Simulation summary

At the r²SCAN molecular dynamics level, the recoil ejection of SiH from the surface of 4H-SiC(0001), with one H on each top Si atom (kick 25° from the outward normal at a random open azimuth to the group SiH as a whole, which has 3 Si-C bonds to the surface and whose Si lies 1.49 Å below the highest atom, 0.98 nm² cell at 0 K, one trajectory after a recoil of 14.91 eV) shows a SiH center-of-mass kinetic energy along the surface normal at 6.51 fs of 10.13 eV, a SiH center-of-mass kinetic energy along the surface normal at 12.6 fs of 6.89 eV, a SiH center-of-mass kinetic energy along the surface normal at 21.88 fs of 3.59 eV, a SiH center-of-mass kinetic energy along the surface normal at 32.69 fs of 2.23 eV, a SiH center-of-mass kinetic energy along the surface normal at 47.35 fs of 1.34 eV and a SiH center-of-mass kinetic energy along the surface normal at 64.85 fs of 1.17 eV.